Computed values

SnS2, two-dimensional structure, two monolayers stacked with a 180° twist, sulfur above tin | HSE06@PBE | calculated smallest direct gap: 2.462 eV